r²SCAN run on Pd8Au2P (Immm) finished: width of hyperbolic range = 0.00 eV, mean interband ε2 from 800 to 2500 nm = 46
r²SCAN run on Rb3Li2GaF9 (P-3m1) finished: width of hyperbolic range = 0.33 eV, mean interband ε2 from 800 to 2500 nm = 1.1
r²SCAN run on Ca3Au3Ga8 intermetallic (C2/m, #12) finished: width of hyperbolic range = 0.00 eV, mean interband ε2 from 800 to 2500 nm = 52
r²SCAN+rVV10 run on La2MgBi5 intermetallic (Cmmm, #65) finished: width of hyperbolic range = 0.00 eV, mean interband ε2 from 800 to 2500 nm = 45
r²SCAN run on YRhAl11 intermetallic (C2/m, #12) finished: width of hyperbolic range = 0.00 eV, mean interband ε2 from 800 to 2500 nm = 80
r²SCAN run on CaPdAl11 intermetallic (C2/m, #12) finished: width of hyperbolic range = 0.00 eV, mean interband ε2 from 800 to 2500 nm = 83
r²SCAN run on Mg4IrAu2 (R-3m) finished: width of hyperbolic range = 0.00 eV, mean interband ε2 from 800 to 2500 nm = 25
r²SCAN run on TaAgAu2 intermetallic (R3m, #160) finished: width of hyperbolic range = 0.00 eV, mean interband ε2 from 800 to 2500 nm = 44
r²SCAN run on LaNi9Si4 (lanthanum nickel silicide) (I4/mcm, #140) finished: width of hyperbolic range = 0.00 eV, mean interband ε2 from 800 to 2500 nm = 45
r²SCAN run on La3CuAl intermetallic (C2/m, #12) finished: width of hyperbolic range = 0.00 eV, mean interband ε2 from 800 to 2500 nm = 48
r²SCAN run on La3CoAl (C2/m) finished: width of hyperbolic range = 0.00 eV, mean interband ε2 from 800 to 2500 nm = 42
r²SCAN run on ScAl2 intermetallic (P6_3/mmc, #194) finished: width of hyperbolic range = 0.00 eV, mean interband ε2 from 800 to 2500 nm = 36
r²SCAN run on La2RuPdN (lanthanum ruthenium palladium nitride) (P4/mmm, #123) finished: width of hyperbolic range = 0.00 eV, mean interband ε2 from 800 to 2500 nm = 25
r²SCAN run on AuSn intermetallic (Cmcm, #63) finished: width of hyperbolic range = 0.00 eV, mean interband ε2 from 800 to 2500 nm = 40
r²SCAN run on ordered CaPt2Ga1.5Al0.5 (P-4m2, #115) finished: width of hyperbolic range = 0.00 eV, mean interband ε2 from 800 to 2500 nm = 51
r²SCAN run on Zr2Ni6Si (zirconium nickel silicide) (C2/m, #12) finished: width of hyperbolic range = 0.00 eV, mean interband ε2 from 800 to 2500 nm = 50
r²SCAN run on Ca2Mg2Zn15 (R-3m) finished: width of hyperbolic range = 0.00 eV, mean interband ε2 from 800 to 2500 nm = 52
r²SCAN+rVV10 run on Ba2RhGa intermetallic (R3m, #160) finished: width of hyperbolic range = 0.00 eV, mean interband ε2 from 800 to 2500 nm = 23
r²SCAN run on Pt2GaSn intermetallic (P-6m2, #187) finished: width of hyperbolic range = 0.28 eV, mean interband ε2 from 800 to 2500 nm = 9.0
r²SCAN+rVV10 run on MgHf4Te8 (magnesium hafnium telluride) (R-3m, #166) finished: width of hyperbolic range = 0.17 eV, mean interband ε2 from 800 to 2500 nm = 6.1
r²SCAN run on CuAgZn6 (P4/mmm) finished: width of hyperbolic range = 0.00 eV, mean interband ε2 from 800 to 2500 nm = 24
r²SCAN+rVV10 run on ScSe3 (scandium selenide) (Cmcm, #63) finished: width of hyperbolic range = 1.92 eV, mean interband ε2 from 800 to 2500 nm = 16
r²SCAN+rVV10 run on SrY5Te6 (strontium yttrium telluride) (C2/m, #12) finished: width of hyperbolic range = 0.00 eV, mean interband ε2 from 800 to 2500 nm = 9.3
r²SCAN run on Zr6C3O2N (C2/m, #12) finished: width of hyperbolic range = 0.00 eV, mean interband ε2 from 800 to 2500 nm = 35